Simulation summary

Task: estimate the r2SCAN result for monoclinic Sn₃Pd₂Sr₃ (C2/m, monoclinic).
Answer: optical absorption per unit volume of a small spherical particle in water between 400 and 700 nm 30 μm²/μm³ and optical absorption per unit volume of a small spherical particle in water between 700 and 1350 nm 6.8 μm²/μm³